amorphous InGaZnO4, Zn atom (bonded to 4 O; to 5 O without the defect; 3.74 Å from the defect) at an O vacancy holding one H (charge -1; as H on metal; the missing O was bonded to 2 In, 1 Ga and 1 Zn; nearest metals In at 1.6 Å, In at 2.0 Å, Zn at 2.2 Å, Ga at 3.3 Å and Ga at 3.4 Å)
functional: r²SCAN
remark: not checked against measurements; a learned potential made the glass; metals trap two of the electrons, and in HSE06 such forms are almost never as stable as charge +1; without the cell's charged background, about 0.2 eV higher per unit of positive charge; with the core hole its sign may differ
initial-state Zn 1s binding-energy shift (relative to its element's mean in the defect-free film): 0.00 eV
initial-state Zn 1s binding-energy shift (relative to the same atom without the defect): -0.02 eV

amorphous Ga-Zn-O with Ga:Zn = 1:5, Zn atom (bonded to 4 O; 3.80 Å from the defect) at interstitial H (charge -1; as H on metal; nearest metals Zn at 1.6 Å, Zn at 1.7 Å, Zn at 3.2 Å, Zn at 3.2 Å and Zn at 3.2 Å)
functional: r²SCAN
remark: not checked against measurements; a learned potential made the glass; usually not the lowest form at this charge; without the cell's charged background, about 0.2 eV higher per unit of positive charge; with the core hole its sign may differ
initial-state Zn 1s binding-energy shift (relative to its element's mean in the defect-free film): -0.53 eV
initial-state Zn 1s binding-energy shift (relative to the same atom without the defect): -0.24 eV